amorphous InGaZnO4, Ga atom (bonded to 4 O; 3.69 Å from the defect) at an O vacancy (charge +2; the missing O was bonded to 1 In, 1 Ga and 1 Zn; nearest metals Zn at 2.0 Å, Ga at 2.3 Å, In at 2.5 Å, Ga at 3.1 Å and Ga at 3.3 Å) | r²SCAN (remark: not checked against measurements; a learned potential made the glass; without the cell's charged background, about 0.2 eV higher per unit of positive charge; with the core hole its sign may differ) | Ga 1s BE shift (initial state only) vs. mean Ga BE of the defect-free film 0.42 eV | initial-state contribution to the Ga 1s binding energy shift, referenced to the same atom with no defect present 0.09 eV